With DFT-r2SCAN, we obtain for the (01-11) surface of CsSc2SnTe2 (P-3m1) a γ_surf of 0.28 J/m2.